Calculated properties

When the reaction Si2Cl6* → SiCl2SiCl3* + Cl* on Si-terminated NiSi2(111) precovered with 15.6 Si per nm² (1.15 nm² cell) is calculated with harmonic transition-state theory on optB88-vdW//rev-vdW-DF2 (remark: the same calculation in rev-vdW-DF2 missed its lab check on clean surfaces' barriers; may be too fast, as any rise to the separated fragments isn't counted), the log10 of the forward rate constant in s⁻¹ at 200 °C is 6.1, the log10 of the forward rate constant in s⁻¹ at 300 °C is 7.2, the log10 of the forward rate constant in s⁻¹ at 400 °C is 8.0 and the log10 of the reactive sticking coefficient at 300 °C is -5.0.